First-principles data

Zr12Sn3MoO32 (space group I-43m, #217) by r2SCAN meta-GGA (remark: the magnetic order is undecided) → largest site-resolved magnetic moment 1.04 μ_B, saturation magnetisation μ_0M_s 0.04 T, energy gain of the FM state over the most stable alternative spin configuration -1 meV per magnetic atom
FeB2O4 (space group P-1, #2) by r2SCAN+U → largest site-resolved magnetic moment 3.48 μ_B, saturation magnetisation μ_0M_s 0.00 T, energy gain of the FM state over the most stable alternative spin configuration -14 meV per magnetic atom
AgFe2Cl6 (space group C2, #5) by r2SCAN+U+rVV10 (remark: the magnetic order is undecided) → largest site-resolved magnetic moment 3.84 μ_B, saturation magnetisation μ_0M_s 0.05 T, energy gain of the FM state over the most stable alternative spin configuration -18 meV per magnetic atom
Cu16In7ZrO32 (space group C2, #5) by r2SCAN+U (remark: the magnetic order is undecided) → largest site-resolved magnetic moment 0.62 μ_B, saturation magnetisation μ_0M_s 0.18 T, magnitude of the spin polarisation of the Fermi-level density of states 100 %, energy gain of the FM state over the most stable alternative spin configuration 0.0 meV per magnetic atom
Be26PdSe27 (space group F-43m) by r2SCAN meta-GGA (remark: the magnetic order is undecided) → largest site-resolved magnetic moment 0.73 μ_B, saturation magnetisation μ_0M_s 0.02 T, magnitude of the spin polarisation of the Fermi-level density of states 100 %
Zn7Ni8TiO16 (space group R-3m, #166) by r2SCAN+U (remark: the magnetic order is undecided) → largest site-resolved magnetic moment 1.69 μ_B, saturation magnetisation μ_0M_s 0.07 T, magnitude of the spin polarisation of the Fermi-level density of states 88 %, energy gain of the FM state over the most stable alternative spin configuration -4 meV per magnetic atom
MoP2O7 (space group C2, #5) by r2SCAN+U → largest site-resolved magnetic moment 1.13 μ_B, saturation magnetisation μ_0M_s 0.00 T, energy gain of the FM state over the most stable alternative spin configuration -3 meV per magnetic atom
Ca2VO3 (space group P-3m1) by HSE06 hybrid DFT → largest site-resolved magnetic moment 2.23 μ_B, saturation magnetisation μ_0M_s 0.00 T, energy gain of the FM state over the most stable alternative spin configuration -101 meV per magnetic atom
Mg2Ni6B (space group Fm-3m, #225) by r2SCAN+rVV10 (remark: the magnetic order is undecided) → largest site-resolved magnetic moment 0.12 μ_B, saturation magnetisation μ_0M_s 0.07 T, magnitude of the spin polarisation of the Fermi-level density of states 77 %, energy gain of the FM state over the most stable alternative spin configuration 2 meV per magnetic atom
MgNi2 (space group Fd-3m) by r2SCAN+rVV10 → largest site-resolved magnetic moment 0.33 μ_B, saturation magnetisation μ_0M_s 0.18 T, magnitude of the spin polarisation of the Fermi-level density of states 32 %, energy gain of the FM state over the most stable alternative spin configuration 5 meV per magnetic atom
BaCu3O4 (space group Cmmm, #65) by r2SCAN+U → largest site-resolved magnetic moment 0.62 μ_B, saturation magnetisation μ_0M_s 0.00 T
LiNiSnO4 (space group Imma) by r2SCAN+U → largest site-resolved magnetic moment 1.02 μ_B, saturation magnetisation μ_0M_s 0.15 T, energy gain of the FM state over the most stable alternative spin configuration 4 meV per magnetic atom
Fe4Ni15Si (space group P4/mmm, #123) by r2SCAN meta-GGA (remark: the magnetic order is undecided) → largest site-resolved magnetic moment 3.22 μ_B, saturation magnetisation μ_0M_s 1.20 T, magnitude of the spin polarisation of the Fermi-level density of states 54 %, energy gain of the FM state over the most stable alternative spin configuration 3 meV per magnetic atom
Nb4FeSi (space group P4/mcc, #124) by r2SCAN+rVV10 → largest site-resolved magnetic moment 1.82 μ_B, saturation magnetisation μ_0M_s 0.00 T, magnitude of the spin polarisation of the Fermi-level density of states 0.00 %, energy gain of the FM state over the most stable alternative spin configuration -18 meV per magnetic atom
Gd3Y3Fe23 (space group R3m, #160) by r2SCAN meta-GGA → largest site-resolved magnetic moment 7.48 μ_B, saturation magnetisation μ_0M_s 0.83 T, magnitude of the spin polarisation of the Fermi-level density of states 13 %, energy gain of the FM state over the most stable alternative spin configuration -63 meV per magnetic atom; vs lab value: Gd3Y3Fe23 (Th6Mn23 type, Fm-3m): saturation moment per atom = 0.876 μB (powder, 4.2 K, Faraday magnetometry)
Cr3C (space group Pnma) by r2SCAN meta-GGA → largest site-resolved magnetic moment 1.24 μ_B, saturation magnetisation μ_0M_s 0.01 T, magnitude of the spin polarisation of the Fermi-level density of states 15 %, energy gain of the FM state over the most stable alternative spin configuration -9 meV per magnetic atom
TiHCl (space group R-3m, #166) by r2SCAN meta-GGA → largest site-resolved magnetic moment 0.86 μ_B, saturation magnetisation μ_0M_s 0.00 T, energy gain of the FM state over the most stable alternative spin configuration -46 meV per magnetic atom
Sc2V3O8 (space group P-1, #2) by r2SCAN+U → largest site-resolved magnetic moment 1.48 μ_B, saturation magnetisation μ_0M_s 0.00 T, energy gain of the FM state over the most stable alternative spin configuration -15 meV per magnetic atom
Zn8Al15VO32 (space group R-3m, #166) by r2SCANh (remark: the magnetic order is undecided) → largest site-resolved magnetic moment 1.53 μ_B, saturation magnetisation μ_0M_s 0.04 T
CeGeSi (space group I41md, #109) by r2SCAN meta-GGA (remark: the magnetic order is undecided) → largest site-resolved magnetic moment 0.92 μ_B, saturation magnetisation μ_0M_s 0.00 T, magnitude of the spin polarisation of the Fermi-level density of states 0.00 %
YFeSi2 (space group P21/m, #11) by r2SCAN meta-GGA → largest site-resolved magnetic moment 0.84 μ_B, saturation magnetisation μ_0M_s 0.00 T, magnitude of the spin polarisation of the Fermi-level density of states 0.00 %, energy gain of the FM state over the most stable alternative spin configuration -5 meV per magnetic atom
Zn7IrO4(O2)6 (space group P1, #1) by r2SCAN meta-GGA → largest site-resolved magnetic moment 0.46 μ_B, saturation magnetisation μ_0M_s 0.00 T, energy gain of the FM state over the most stable alternative spin configuration -5 meV per magnetic atom
V6GaSn (space group Pm-3, #200) by r2SCAN meta-GGA → largest site-resolved magnetic moment 1.34 μ_B, saturation magnetisation μ_0M_s 0.00 T, magnitude of the spin polarisation of the Fermi-level density of states 0.00 %, energy gain of the FM state over the most stable alternative spin configuration -39 meV per magnetic atom
Ho3NiSi2 (space group Pnma, #62) by r2SCAN meta-GGA (remark: 4f moments left out; the magnetic order is undecided) → largest site-resolved magnetic moment 0.08 μ_B, saturation magnetisation μ_0M_s 0.07 T, magnitude of the spin polarisation of the Fermi-level density of states 7 %